Computed values

formula  space group  system  functional  vacuum work function [eV]
(110)-oriented CsCl-type MgRh surface  -  -  r2SCAN+rVV10  4.4
(010)-oriented tau4-FeAl3Si2 surface  Pbcn  no spin  GGA-PBEsol  4.4
Sc6Cu2O  P21/c  (10-2) surface  r²SCAN  3.6
(110)-oriented CaAu4Sn12 surface  Im-3  -  r²SCAN  4.5
C15 TaV2  Fd-3m  (211) surface  r²SCAN  4.0
BaAg2Al3  P6/mmm  (11-20) surface  r²SCAN  3.6
Sc6GeSe5  C2/m  (131) surface  r²SCAN  3.1
(101)-oriented SrAu10Zn2 surface  Fmmm  -  r²SCAN  4.5
(111)-oriented Ce3GeTe2 surface  C2/m  -  r²SCAN  2.9
(011)-oriented Zr3SiN surface  Cmcm  -  r2SCAN+rVV10  3.7
(001)-oriented Y2BiO surface  P4/nmm  -  r2SCAN+rVV10  2.5
Fe2HfAl  Fm-3m  (331) surface  r²SCAN  3.9
Ti2SiC  P63/mmc  (10-10) surface  r²SCAN  4.1
(112)-oriented LaPd2B2C surface  I4/mmm  -  r²SCAN  3.6
(114)-oriented V12Ga3Ge surface  Pmmm  -  r²SCAN  4.1
Sc3Ge2  P4/mbm  (111) surface  r²SCAN  4.0